DFT results

With HSE, we obtain for YZrAl₄ [F4̄3m] a N(E) within ~0.2 eV of E_F of 0.273 states/eV per atom, a Hill shear modulus of 83.83 GPa, an E_Hill of 197.1 GPa, an elastic stiffness c11 of 227.4 GPa, an elastic stiffness c12 of 38.05 GPa and an elastic stiffness c44 of 77.30 GPa.
With MACE-MPA-0 (machine-learned potential), we obtain for SnSi₅ [P3m1] an elastic stiffness c44 of 30.83 GPa, a Poisson's ratio (Voigt–Reuss–Hill average) of 0.298, an empirical Vickers hardness estimate of 5.382 GPa, a polycrystalline longitudinal sound velocity of 6.277 km s⁻¹, a transverse acoustic velocity v_T in polycrystalline form of 3.368 km s⁻¹ and a θ_D from elastic constants of 394.8 K.
With WC, we obtain for MoNi [Pmma] (remark: doubtful: it includes the strain energy of another functional's geometry) a formation energy per atom of -0.05 eV/atom.
Calculations on Mn₄FeNi₃ [Fmm2] with MEAM (force field) yield a volume of 11.8 Å³/atom.